Simulation summary

At the r2SCAN+U level, RbK2GdCr2O8 (#5) shows a VBM offset between the two spin channels of 2.19 eV and an absolute difference between majority- and minority-spin CBM energies of 0.79 eV. At the r²SCAN level, SrPt2InSb (#11) shows an absolute value of eQV_zz/h at the indium nucleus of 24.9 MHz, a position of the highest-frequency peak in the indium NQR spectrum of 3.87 MHz, a principal EFG component V_zz at the Sb site of 4.90 ×10²¹ V/m², an antimony electric field gradient (EFG) asymmetry parameter of 0.17, an absolute value of eQV_zz/h at the antimony nucleus of 64.3 MHz and a position of the highest-frequency peak in the antimony NQR spectrum of 19.2 MHz. According to r2SCAN+U shifted to the HSE06 gap, MgCoBO4 (#62) has a direct absorption edge (α = 1 μm⁻¹) of 4.58 eV, a calculated energy difference ΔE (absorption onset minus band gap) of 0.18 eV, a direct absorption edge (α = 10 μm⁻¹) of 4.74 eV, an α_dir(589 nm) of 0.00 per μm and an ideal solar cell efficiency for a 0.5 μm thick absorber with direct absorption only of 0.0 %. According to r2SCAN+rVV10, C9H15NO4 (#2) has an average volume per atom of 8 A^3/atom.